When a Ga atom (bonded to 4 O; 3.53 Å from the defect) at interstitial H (charge +1; as a hydroxyl; nearest metals Ga at 2.5 Å, In at 2.7 Å, In at 3.0 Å, Zn at 3.0 Å and Ga at 3.1 Å) in amorphous 1:2:1 indium-gallium-zinc oxide is calculated with HSE06 on r²SCAN geometries (remark: such values missed their lab check; a learned potential made the glass), the quadrupole coupling C_Q of ⁷¹Ga is 8.7 MHz. We ran RPBE//r²SCAN+rVV10 on the reconstructed C54 TiSi2(001) slab with 3.8 N per nm² adsorbed (1.57 nm² cell) (remark: a rebuilt layer, which a real surface needn't reach) and found that its work function is 4.40 eV and its change in work function from the unmodified surface is 0.10 eV. When interstitial Au in CaF2 (Fm-3m) is calculated with r2SCAN (remark: the spin is unsure; a lower state may be missing), the unpaired electrons (charge +1) is 0.0. When the Cd_Ti defect in TiTaN2 (I4_1/amd) (an ordered alloy) is calculated with RPBE on r²SCAN geometries (remark: not checked against measurements), the solution energy (against bulk Cd and bulk Ti) is 5.22 eV. When H loss from SiH2Cl2* to give SiHCl2* and H* on the Si-terminated (10-12) facet of TaSi2 already carrying 9.2 Cl adatoms per nm² (1.53 nm² cell) is calculated with harmonic transition-state theory on r²SCAN+rVV10//rev-vdW-DF2 (remark: the same calculation in rev-vdW-DF2 missed its lab check on clean surfaces' barriers; the layer has a lower arrangement that the search missed; the barrier may be too high, as the path starts above the reactants' lowest state; the surface itself rearranges; counts from the reactant's rearranged layer; the top may be too high, as its layer is in a higher form than the reactant's; may include a further rebuilding of the surface; the layer is metastable), the log10 of the reaction probability per collision from the gas (300 °C, if the layer doesn't block it) is -22.6. We ran HISS on near-interfacial C_i defect in an a-HfO2/a-InGaZn4O7 stack (1.1 Å into the amorphous InGaZn4O7 from interface 2, bonded to 3 O at charge +4, bonded to 1 In + 2 O at charge 0) (remark: one site in one model; a metastable level in HSE06; the glass itself may hold the carrier; its depth differs with its charge; the same calculation in HSE06 missed its lab check) and found that its transition level above valence band of amorphous InGaZn4O7 (+3/+2) is 2.61 eV. When As_N-F_N in α-gallium(III) nitride (net spin 0 μB at charge +2 and 1 μB at charge +1, in a metastable form at charge +2) is calculated with HISS (remark: one charge is never the lowest (negative U)), the mass-weighted displacement ΔQ between the charge states (+2/+1) is 4.43 amu^½ Å and the largest displacement of an atom between the charge states (+2/+1) is 0.64 Å. When a shorted capacitor of polar (Pca21) HfO2 (001) between W(110) electrodes (8 cation planes thick, bcc W strained to fit the film, abrupt single-domain model, polarization counted from cubic fluorite, with 1/2 N added for each outermost cation at its top interface, polarized away from the top interface) is calculated with LDA on r²SCAN+rVV10 geometries (remark: the same calculation in HSE06 missed its lab check), the electron barrier (interface that the polarization points away from) is 1.60 eV, the electron barrier (interface that the polarization points toward) is 1.97 eV, the hole barrier (interface that the polarization points away from) is 2.71 eV and the hole barrier (interface that the polarization points toward) is 2.35 eV. We ran r²SCAN+rVV10 on polar orthorhombic (Pca21) ZrO2 with Sr on 3.12% of the cation sites and Mo on 3.12% of the cation sites (stress-free, one quasi-random Zr30SrMoO64 cell, uniform polarization reversal with the polar and spacer layers swapping roles) (remark: not checked against measurements) and found that its switching barrier is 27.1 meV per formula unit, its energy of the reversed state relative to the start, with the dopants left in place is 0.9 meV per formula unit and its spontaneous polarization (half the charge switched along c) is 52.0 μC/cm². We ran r²SCAN on r²SCAN+rVV10 geometries on the adsorbed product of the step O2 → O* + O* (O2 dissociates at its O-O bond) on bare Cu(111) (coverage 1.14 per nm²) (remark: the product may have lower forms) and found that its work function with the adsorbate is 5.21 eV. When an O atom (bonded to 3 Ga; 2.91 Å from the defect) at an O vacancy (charge +2; the missing O was bonded to 1 In and 2 Ga; nearest metals Ga at 2.4 Å, Ga at 2.6 Å, In at 2.6 Å, In at 3.0 Å and Ga at 3.1 Å) in amorphous indium gallium oxide with an atomic In:Ga ratio of 1:5 is calculated with HSE06 on r²SCAN geometries (remark: such values missed their lab check; a learned potential made the glass; includes a lasting rearrangement of the glass), the quadrupole coupling C_Q of ¹⁷O is 6.39 MHz. We ran rev-vdW-DF2 on the reaction NbI5* → NbI4* + I* on Si-terminated NbSi2(10-12) precovered with 7.8 Cl per nm² (1.53 nm² cell) (remark: this method missed its lab check on clean surfaces' barriers; the surface itself rearranges; the layer rearranges into a lower form than its reference; an adsorbed state may be short-lived; it may split as it lands; the layer has a lower arrangement that the search missed; counts from the reactant's rearranged layer; the top may be too high, as its layer is in a higher form than the reactant's; no saddle, as the path falls straight to the products) and found that its energy of the proposed path's top above the adsorbed reactant is 0.14 eV. When the reaction SiH2(g) → SiH2* (addition to dangling bonds; the Si atom bridges the two sites) at the two atoms of one dimer (bare C and bare C) on diamond(001)-2x1, H-covered except at the site (1.01 nm² cell) is calculated with ωB97M-V//r²SCAN+rVV10 with a CCSD(T) cluster correction (remark: not checked against measurements; a structure isn't fully relaxed), the reaction energy (from the separated reactants to the product) is -3.92 eV. We ran r2SCAN on P occupying a Ni site at the coincidence-site-lattice Σ7 (321)[-111] symmetric tilt boundary in CsCl-type NiAl (substituting for Ni on the boundary plane, one solute atom per 0.92 nm²) (remark: not checked against measurements; the solute relaxes over 1 Å off that site) and found that its segregation energy from a substitutional site in bulk NiAl (negative if bound) is -1.19 eV. When the gas-phase dissociative electron attachment e⁻ + TiPh(OMe)3 → Ti(OMe)3 + Ph⁻ is calculated with ωB97M-V//ωB97X-D3(BJ) (remark: not checked against measurements), the thermochemical threshold energy at 0 K is 1.65 eV. When the binding of neutral C10H16N2O8 to [NbO(OH)3(H2O)2] in water yielding [NbO(C10H13N2O8)(H2O)] and 4 H2O (ligand, in any protonation state: ethylenediaminetetraacetate) is calculated with LC-ωPBE-D3(BJ)/SMD//B3LYP-D4 with no outer waters (remark: not checked against measurements, and ωB97M-V/SMD's mean absolute error on binding constants is 9.3 log units), the log10 of the equilibrium constant at 25 °C is 17.6. When the decomposition of surface-bound SiH2F2 to surface-bound SiH2F and fluorine adatom on Pt(111) is calculated with RPBE//rev-vdW-DF2 (remark: it probably has a faster way to split; only an estimate, as no saddle converged; a reactant or product has no intact minimum), the energy of the transition state relative to the gas-phase reactant is 1.27 eV. We ran DD-PBE0 on HSE06 geometries on F_O-W_Hf in HfZrO4 (HZO) (Pc) (polar orthorhombic phase, Hf and Zr in alternate (001) planes, charge 0, spin 3/2, on the O site with 2 Hf and 1 Zr at a mean 2.11 Å, about C1 symmetry, nucleus: Zr with 7 O at 2.04 to 2.29 Å, 3.42 Å from the atom with the most spin) (remark: hardly checked against measurements for such a metal; the isotropic part is numerically unsure by about 3 MHz; the isotropic part lacks core polarization) and found that its isotropic ⁹¹Zr hyperfine coupling a is -5.03 MHz. When the B_N defect in hexagonal boron nitride (net spin 1 μB at charge +1 and 0 μB at charge 0) is calculated with HISS (remark: one vibration describes it poorly; such barriers missed their lab check, and real ones can be far lower), the classical capture barrier from the configuration-coordinate curves (hole capture at charge 0) is 0.00 eV. When the Ar_i defect in Al7BN8 (Cm) (an ordered alloy) is calculated with r2SCAN (remark: this charge state isn't settled), the distance from the Ar atom to its nearest neighbour, Al (charge +4) is 2.37 Å. When a C atom (in C7H9Mn; bonded to 3 C and Mn) of the adsorbed product of the step O-H* + Mn(EtCp)2 → O-Mn(EtCp)* + EtCpH on α-cristobalite SiO2(101) with 4.9 Q³ silanols/nm² (coverage 0.61 per nm²) is calculated with PBEsol ΔSCF on r²SCAN+rVV10 geometries (remark: not checked against measurements; the free molecule's spin state is unsure; the product may have lower forms), the core-level C 1s binding-energy shift (relative to C bonded to 4 H in gaseous CH4) is -1.13 eV. When near-interfacial V_O in an amorphous HfO2/In2O3 bilayer, both layers amorphous (2.0 Å into the amorphous HfO2 from interface 1, at a site bonded to 3 Hf + 1 In) is calculated with TASK (remark: one site in one model; shallow levels aren't counted; a lower state of another sort isn't counted; a lower structure may be missing), the stable charge across the gap of amorphous In2O3 is 2 e. We ran r²SCAN+rVV10 on r²SCAN geometries on an added Sn atom in a-SiCN:H (H content 21 at.%) (charge 0, mean over cells) (remark: not checked against measurements; the glass is a bond-switching model; the guest binds to a flaw of the glass in some cells; a lower path may be missing; the glass settles at the lowest site, which raises the barrier) and found that its barrier to migrate 10 Å from its lowest site is 3.36 eV. When an In atom (bonded to 6 O at 2.03 to 2.37 Å; 3.2 Å from the defect's centre; 1.8 Å into the amorphous InGaZnO4 from the interface) at a Ga vacancy with added H (charge -2; 3.0 Å into the amorphous InGaZnO4 from the interface) in a stack of a-SiO2/a-InGaZnO4 stack is calculated with r²SCAN ΔSCF on HSE06 geometries (remark: atoms' shifts narrowly missed their lab check; one small model of the interface; includes a wider rearrangement of the stack), the core-level In 3d binding-energy shift (relative to the same atom without the defect) is -0.14 eV. When a polar orthorhombic HfO2(111) thin film (space group Pca2_1) with gold (111) top and bottom electrodes shorted together (6 cation planes thick, fcc Au strained to fit the film, abrupt single-domain model, polarization counted from cubic fluorite) is calculated with r²SCAN+rVV10 (remark: not checked against measurements; the electrode is strained by up to 7.7%; an electrode reconstructed), the out-of-plane electric field in the film (negative if it opposes the polarization) is -3.8 MV/cm. When Bi_1 on Ir(100) is calculated with transition-state theory on RPBE with r²SCAN+rVV10's prefactor (remark: the same calculation in r2SCAN+rVV10 missed its lab check on barriers), the rate per path of hopping in the easiest direction (25 °C) is 0.0046 s⁻¹, the rate per path of hopping in the easiest direction (100 °C) is 3.9 s⁻¹, the rate per path of hopping in the easiest direction (250 °C) is 8600 s⁻¹ and the rate per path of hopping in the easiest direction (400 °C) is 610000 s⁻¹. When an ordered monolayer of the alcohol C4H10O (R-OH → RO* + ½ H2, R = butyl) on pristine (111) facet of Al (4.15 molecules per nm², 2 per cell) is calculated with optB88-vdW on rev-vdW-DF2 geometries (remark: this kind of calculation missed its lab check; such changes were mostly too negative; noisy by about 0.05 eV; a thicker slab binds a little more weakly), the change in work function on coating is -1.81 eV. When a C atom (bonded to 2 H and 2 C; one of 2 alike) of intact adsorbed Ru(EtCp)2 on hydroxylated (-111) surface of monoclinic ZrO2 with 4.5 bridging OH groups per nm² (coverage 0.75 per nm²) is calculated with r²SCAN ΔSCF on r²SCAN+rVV10 geometries (remark: its lab check passed, but had no case like this), the core-level C 1s binding energy (from the vacuum level of the adsorbate-free surface, calibrated to one measured line) is 289.93 eV. We ran CCSD(T)//ωB97X-D3(BJ) on the gas-phase dissociative electron attachment e⁻ + AlMe3(NMe3) → AlMe2(NMe3) + CH3⁻ (remark: not checked against measurements) and found that its thermochemical threshold energy at 0 K is 3.63 eV. When solid Cu(hfac)2 (molecular crystal, space group P-1, 1 formula unit per primitive cell) is calculated with r²SCAN+rVV10//rev-vdW-DF2 (remark: the same calculation in rev-vdW-DF2 missed its lab check on differences between like compounds; melting and decomposition are ignored; a very soft mode may overstate the entropy and pressure), the log10 of the vapor pressure in Pa (100 °C) is -0.5. We ran RPBE//rev-vdW-DF2 on the surface reaction cyclo[CH2CH2CH2CHCH]* → cyclo[CH2CH2CHCHCH]* + H* over the Si-terminated (210) facet of HfSi (axes b < c < a) and found that its activation barrier from the adsorbed reactant is 1.22 eV and its energy of the transition state relative to the gas-phase reactant is 1.18 eV. We ran r²SCAN+rVV10 on a shorted MIM capacitor with a wurtzite Zn0.67Mg0.33O(0001) dielectric and Rh(111) electrodes (8 cation planes thick, ordered alloy with zigzag chains of the rarer cation, fcc Rh strained to fit the film, abrupt single-domain model) (remark: not checked against measurements; a band edge is near the Fermi level in r2SCAN+rVV10, so carriers may spill into the film) and found that its out-of-plane zero-field polarization of the structure in the film's middle (counted from the layered hexagonal structure) is 84.2 μC/cm² and its electric displacement field in the film's middle is 85.3 μC/cm².